1. La4 Sb1 Se3 (space group No. 139), Sn-on-Sb substitution (Sn_Sb), 1 of 5 replaced: DFT-PBEsol DOS near E_F (about ±0.4 eV) 0.548 states/eV per atom
2. Hf2 Pt1 S2 Se1 Te3 (space group No. 8): rev-vdW-DF2 DOS near E_F (about ±0.4 eV) 0.353 states/eV per atom
3. Al1 Ca4 Zn1 (space group No. 123): DFT (LDA) DOS near E_F (about ±0.4 eV) 0.758 states/eV per atom
4. L21 FeCo2Ge, Zn-on-Fe substitution (Zn_Fe), 1 of 8 replaced: DFT (r2SCAN) DOS near E_F (about ±0.4 eV) 0.197 states/eV per atom, near-E_F spin polarization 62.03 %, total spin moment m_s of the cell 42 μ_B, largest local spin magnetic moment μ_spin 3.089 μ_B
5. Fe2 Ir1 Zr3 (space group No. 123), Ag-on-Ir substitution (Ag_Ir), 1 of 4 replaced: DFT-PBEsol DOS near E_F (about ±0.4 eV) 0.722 states/eV per atom, near-E_F spin polarization 22.42 %, total spin moment m_s of the cell 3.385 μ_B, largest local spin magnetic moment μ_spin 0.848 μ_B
6. Sn4 Ti6 Zr1 (space group No. 166): OFR2 DOS near E_F (about ±0.4 eV) 1.026 states/eV per atom
7. Ba2 La1 O9 Ti3 (space group No. 10), Hf-on-Ti substitution (Hf_Ti) (site 2 of 2), 1 of 6 replaced: hybrid DFT (HSE06) DOS near E_F (about ±0.4 eV) 0.204 states/eV per atom
8. Mo3 S4 Se4 Ta1 (space group No. 6): DFT (LDA) DOS near E_F (about ±0.4 eV) 0.317 states/eV per atom